Calculations on KSiO₂H (Cmcm, no. 63) with SevenNet-0 (machine-learned potential) (remark: doubtful: it relaxed to a cell whose proportions differ from the given one's by over 8%) yield a formation energy of -1.5 eV/atom.
With r²SCAN, we obtain for MgCd2PClI2 (Pm) (remark: without LO-TO splitting) a highest optical phonon frequency at Γ of 356 1/cm.
Calculations on Sn4SeTe3 (P4/mmm) with GGA-PBEsol yield a formation energy of -0.3 eV/atom.
Calculations on Ba2PdCuP2 (P-6m2) with r2SCAN+rVV10 yield a formation energy of -1.0 eV/atom.
With HISS+SOC, we obtain for TiAg₂SeTe₂ (Cmc2₁, no. 36) a volume of 30 Å^3/atom.
Calculations on VCaO₃ (R3̄c, no. 167) with MS-PBEl yield a density of states within about 0.2 eV of the Fermi energy of 0.349 states/eV per atom.
Calculations on Cd₃MgSeTe₂S (Pm, no. 6) with HSE yield a formation energy of -0.8 eV/atom.
With PET-OMat-S (machine-learned potential), we obtain for Pt₃W₂Nb (P4/mmm, no. 123) a modulus of rigidity (Hill average) of 129.4 GPa, an E_Hill of 331.9 GPa, a second-order elastic constant C11 of 494.6 GPa, a second-order elastic constant C12 of 95.16 GPa, a second-order elastic constant C13 of 170.3 GPa and a second-order elastic constant C33 of 423.4 GPa.